Task: estimate the r2SCAN result for a neutral Mg-on-Ag antisite (next to 6 Ag, 2 Al and 6 Mg) in Mg5Ag6Al in C2/m (24-atom cell, from the pure elements).
Answer: energy of formation 0.44 eV

Task: estimate the PBEsol result for the neutral O self-interstitial in Ti3GeO8 in #115 (48-atom supercell, referenced to the pure elements).
Answer: energy of formation 1.03 eV

Q: What does HSE06 give for a neutral Te vacancy (site 2 of 2) in a sheet of Pt3Se4Te2 (27-atom supercell, referenced to the pure elements) (remark: doubtful: it includes the strain energy of another functional's geometry)?
A: The energy of formation is 2.18 eV.

Q: What does PBEsol+D3(BJ) give for a neutral Au-on-La antisite defect in Ba3LaAu4 in #123 (32-atom supercell, referenced to the pure elements) (remark: doubtful: it includes the strain energy of another functional's geometry)?
A: The energy of formation is 2.12 eV.

Q: What does PBEsol give for a neutral Sb vacancy (site 3 of 3) in In5GaSb6 in #1 (36-atom supercell, referenced to the pure elements) (remark: doubtful)?
A: The energy of formation is 2.19 eV.

Task: estimate the rev-vdW-DF2 result for a neutral Y vacancy in YRuGa in #187 (36-atom supercell, referenced to the pure elements) (remark: doubtful: it includes the strain energy of another functional's geometry).
Answer: energy of formation 3.69 eV

Q: What does HSE06 give for a neutral vanadium vacancy (site 1 of 2) in CaHfV2O8 in #119 (36-atom supercell, referenced to the pure elements) (remark: doubtful: it includes the strain energy of another functional's geometry)?
A: The energy of formation is 13.44 eV.

Q: What does r2SCAN give for a neutral Ru vacancy in RuPtGa2 in #123 (32-atom supercell, referenced to the pure elements)?
A: The energy of formation is 0.73 eV.